Calculated properties

| Compound | Space group | System | Theory | Remark | Result | experimental value |
|---|---|---|---|---|---|---|
| rhombohedral TiCuAl2 | R3m | - | EAM (force field) | - | elastic constant C44 27.31 GPa; Poisson's ratio from the Hill-averaged bulk and shear moduli 0.334; polycrystalline longitudinal sound velocity 5.370 km/s; S-wave velocity of the polycrystalline material 2.684 km/s; elastic Debye temperature θD 356.3 K | - |
| cubic RuPtAgGa | F-43m | - | PBEsol | - | elastic constant C44 76.52 GPa; directionally averaged bare plasma frequency 4.925 eV; ρ × λ (directional average) 7.954 10⁻¹⁶ Ω m²; Poisson's ratio from the Hill-averaged bulk and shear moduli 0.394; polycrystalline longitudinal sound velocity 4.493 km/s; S-wave velocity of the polycrystalline material 1.877 km/s | - |
| cubic RuRhAgAl | F-43m | - | PBEsol | - | elastic constant C44 116.4 GPa; Poisson's ratio from the Hill-averaged bulk and shear moduli 0.352; polycrystalline longitudinal sound velocity 5.460 km/s; S-wave velocity of the polycrystalline material 2.610 km/s; elastic Debye temperature θD 360.7 K | - |
| rhombohedral ordered In0.25Al0.75P | R3m | - | PET-OMAD-S (machine-learned potential) | - | elastic constant C44 32.64 GPa; Poisson's ratio from the Hill-averaged bulk and shear moduli 0.291; empirically predicted hardness HV 5.684 GPa; polycrystalline longitudinal sound velocity 6.454 km/s; S-wave velocity of the polycrystalline material 3.502 km/s; elastic Debye temperature θD 417.6 K | - |
| trigonal HfTi2N3 | P-3m1 | - | SevenNet-0 (machine-learned potential) | - | elastic constant C44 167.7 GPa; Poisson's ratio from the Hill-averaged bulk and shear moduli 0.316; polycrystalline longitudinal sound velocity 7.149 km/s; S-wave velocity of the polycrystalline material 3.710 km/s; elastic Debye temperature θD 567.7 K | - |
| rhombohedral ordered In0.5Al0.5Sb | R3m | - | PET-OMAD-S (machine-learned potential) | - | elastic constant C44 22.05 GPa; Poisson's ratio from the Hill-averaged bulk and shear moduli 0.275; empirically predicted hardness HV 3.756 GPa; polycrystalline longitudinal sound velocity 3.990 km/s; S-wave velocity of the polycrystalline material 2.222 km/s; elastic Debye temperature θD 232.6 K | - |
| tetragonal ordered Hf0.25Zr0.5Ti0.25N | P4/mmm | - | PET-OMat-S (machine-learned potential) | - | elastic constant C44 105.8 GPa; Poisson's ratio from the Hill-averaged bulk and shear moduli 0.269; polycrystalline longitudinal sound velocity 7.095 km/s; S-wave velocity of the polycrystalline material 3.987 km/s; elastic Debye temperature θD 585.4 K | - |
| TaAgCuAl | P4mm | - | SevenNet-0 (machine-learned potential) | doubtful: it relaxed to a cell whose proportions differ from the given one's by over 8% | elastic constant C44 83.13 GPa; Poisson's ratio from the Hill-averaged bulk and shear moduli 0.387; polycrystalline longitudinal sound velocity 4.457 km/s; S-wave velocity of the polycrystalline material 1.911 km/s; elastic Debye temperature θD 261.2 K | - |
| trigonal CoTiAl3 | P3m1 | - | PET-OMat-S (machine-learned potential) | - | elastic constant C44 60.68 GPa; Poisson's ratio from the Hill-averaged bulk and shear moduli 0.292; polycrystalline longitudinal sound velocity 6.763 km/s; S-wave velocity of the polycrystalline material 3.668 km/s; elastic Debye temperature θD 484.8 K | - |
| tetragonal SrRh2P2 | I4/mmm | - | PET-OMAD-S (machine-learned potential) | - | elastic constant C44 20.99 GPa; Poisson's ratio from the Hill-averaged bulk and shear moduli 0.305; polycrystalline longitudinal sound velocity 4.456 km/s; S-wave velocity of the polycrystalline material 2.358 km/s; elastic Debye temperature θD 299.9 K | - |
| cubic NbC | - | P = 6 GPa | LDA | - | elastic constant C44 190.1 GPa; Poisson's ratio from the Hill-averaged bulk and shear moduli 0.227; polycrystalline longitudinal sound velocity 9.109 km/s; S-wave velocity of the polycrystalline material 5.411 km/s; elastic Debye temperature θD 810.9 K | NbC (Fm-3m) at ambient pressure: Debye temperature 761 K (calorimetric, per gram-atom basis, average or preferred value, low-temperature heat capacity); NbC (fcc, Fm-3m) at ambient pressure: Poisson's ratio 0.21; NbC (rock salt, Fm-3m) at ambient pressure: C44 150 GPa (single crystal) |
| cubic LuH2 | - | - | PBE+D3(BJ) | - | elastic constant C44 81.69 GPa; directionally averaged bare plasma frequency 5.140 eV; ρ × λ (directional average) 13.77 10⁻¹⁶ Ω m²; Poisson's ratio from the Hill-averaged bulk and shear moduli 0.229; polycrystalline longitudinal sound velocity 4.369 km/s; S-wave velocity of the polycrystalline material 2.591 km/s | - |